Computed values

With r2SCAN+rVV10, we obtain for an S atom (bonded to 2 H, and to Hf of the surface; donating an H bond to O) of intact adsorbed H2S on aminated m-HfO2(001) surface with bridging NH2 and bridging OH coverages of 3.8 and 3.8 nm⁻², respectively (0.95 nm⁻² coverage) (remark: the surface is metastable, as it has a lower form) a minimum S–H bond length of 1.34 Å, a length of the longest sulfur–hydrogen bond of 1.37 Å, a r(S_ads–Hf_surf) of 3.07 Å, a r(H···O) as hydrogen-bond donor of 1.89 Å and a height h above the top non-H atom of the adsorbate-free slab of 1.5 Å.